First-principles data

We ran r²SCAN on BaSrRu2O6(100) surface [I-42m] (8.3 Å film) and found that its magnetic moment is 0.42 μB/atom.
We ran AM05 on Cs4ZnCdSb2H2 [Pm] and found that its electron effective mass m* is 0.39 m₀.
We ran HSE06 on KNaGdTaO5(100) surface [P4/nmm] (5.6 Å film) and found that its electron affinity is 1.81 eV.
When the (100) surface of Cs2PtHgBr6 [I4/mmm] (15.6 Å film) is calculated with PET-OMat-S (machine-learned potential), the specific surface energy is 0.08 J/m2.
We ran r2SCAN+D3(BJ) on a sheet of Zr2TaSe6 [C2/m] (1 layer) and found that its mean nearest-neighbour (NN) spacing is 2.635 angstrom, its distance between the outermost atomic planes is 3.243 angstrom, its cell length a is 3.679 angstrom and its b lattice parameter is 19.17 angstrom.
We ran r²SCAN on a neutral Zn vacancy in Hf3Co2Zn3 [P31m] (24-atom cell) and found that its density of states within about 0.4 eV of the Fermi energy is 0.642 states/eV per atom.
When Ca3AgIn2 [P4/mmm] is calculated with PET-OMAD-S (machine-learned potential) (remark: without LO-TO splitting), the top zone-centre optical mode is 177 cm-1.
When Ni3Sb [Pm-3n] is calculated with HSE06 (remark: doubtful: the average over energy may be far from the value at the Fermi level itself, and can even change the other way), the density of states within about 0.4 eV of the Fermi energy is 0.587 states/eV per atom.
When NaCl-type plutonium antimonide(001) surface (6.2 Å film) is calculated with HSEsol, the magnetic moment is 2.50 μB/atom.
When a neutral vacancy on the Si sublattice (site 6 of 6) in ordered Sn0.25Si0.75 [P3m1] (32-atom cell) is calculated with HSE06, the density of states within about 0.4 eV of the Fermi energy is 0.155 states/eV per atom.
When CrB-type manganese monoboride(100) surface (5.8 Å film) is calculated with GGA-PBEsol, the density of states within about 0.2 eV of the Fermi energy is 0.685 states/eV per atom, the spin polarization near EF is 0.27 % and the max. atomic spin moment ms is 2.567 μB.
We ran MACE-MPA-0 (machine-learned potential) on Ti3TaIn2C2 [P3m1] and found that its ΔEf is -0.65 eV/atom.
We ran r2SCAN+rVV10+SOC on the (100) surface of La3GeN [P4/mbm] (10.5 Å film) and found that its density of states within about 0.2 eV of the Fermi energy is 0.811 states/eV per atom.
When NbMoS3Se [P1] is calculated with r2SCAN+D3(BJ), the cell length a is 3.295 angstrom, the b lattice parameter is 5.704 angstrom and the c lattice constant is 6.387 angstrom.
When a neutral Mn vacancy in a sheet of TaMnTe2 (32-atom cell, from the pure elements) is calculated with r²SCAN (remark: doubtful: it includes the strain energy of another functional's geometry), the defect formation energy is -0.46 eV.
We ran r2SCAN+D3(BJ)-ATM on a nanosheet of Hf4ZrSTe9 [Cm] (1 layer) and found that its energy of cleavage is 0.27 J/m2.
When a Zn dopant on an Al site in LaAg3Al2 [P6/mmm] (1 in 12) is calculated with r2SCAN+D3(BJ), the density of states within about 0.4 eV of the Fermi energy is 0.524 states/eV per atom.
We ran r²SCAN on a Nb dopant on a W site in Ca2MnWO6 [P21/c] (1 in 4) (remark: not the ground state) and found that its total spin moment per cell is 19 μB and its max. atomic spin moment ms is 4.200 μB.
We ran GGA-PBEsol on a neutral vacancy on the Hf sublattice in Hf2Pt2AlSb [Fdd2] (24-atom cell) and found that its computed largest energy gap near the Fermi level is 0.766 eV and its computed energy of the lowest unoccupied state relative to the highest occupied state is 0.000 eV.
When BaMgPt2Al [I-4m2] is calculated with GGA-PBEsol, the incompressibility is 83 GPa.
We ran HSE06 on bismuth orthophosphate(100) surface [Cmcm] (7.0 Å film) and found that its mean nearest-neighbour (NN) spacing is 1.621 angstrom, its extent of the slab's atomic coordinates along the surface normal is 4.721 angstrom and its shortest nearest-neighbor distance is 1.514 angstrom.
We ran HSE06 on TaW3(100) surface [Immm] (9.5 Å film) and found that its density of states within about 0.2 eV of the Fermi energy is 0.526 states/eV per atom.
We ran LDA on YGaI4 [C2/m] and found that its computed direct gap Eg,dir is 1.086 eV.
We ran PBEsol+DMFT on a substitutional In dopant in fcc nickel (1 in 27) and found that its largest persistent d-electron local moment in the paramagnet is 0.322 μB and its highest instantaneous on-site magnetic moment of the d electrons is 1.045 μB.
When TaWCo4(10-10) surface [P-3m1] (4.0 Å film) is calculated with PBEsol+DMFT, the computed energy gap is 0.00 eV.
We ran GGA-PBEsol on a neutral Ni vacancy (next to 2 Co and 10 Ni) in CoNi7 [Fm-3m] (32-atom cell) and found that its density of states within about 0.4 eV of the Fermi energy is 1.427 states/eV per atom, its spin polarization near EF is -69.08 %, its total spin moment per cell is 24.48 μB and its max. atomic spin moment ms is 1.801 μB.
We ran HSE06 on Rh2Sn(001) surface [Pnma] (4.0 Å film) and found that its computed energy gap is 0.00 eV.
We ran r2SCAN+D3(BJ)-ATM on a nanosheet of molybdenum(IV) telluride and found that its ionization energy is 5.03 eV.
When a neutral vacancy on the Ga sublattice (site 4 of 6) in Ga6Al2NP7 [Pm] (32-atom cell) is calculated with r2SCAN+D4 (remark: doubtful: the moment doesn't fit the electron count, so bands are partly filled on this k-mesh), the total spin moment per cell is 1.667 μB and the max. atomic spin moment ms is 0.652 μB.
When the (100) surface of LaZn4 [Cmcm] (9.4 Å film) is calculated with HSE06, the density of states within about 0.2 eV of the Fermi energy is 0.514 states/eV per atom.
When the (100) surface of ScCoH3 [Cmcm] (3.4 Å film) is calculated with r²SCAN, the ionization energy is 3.08 eV.
We ran HISS on Ca2Pt2In(010) surface [C2/c] (5.6 Å film) and found that its E_vac − EF is 3.36 eV.